First-principles data

Crystal; Symmetry; Method; Volume [Å³/atom]
YOH; Fddd; r²SCAN+rVV10; 14.0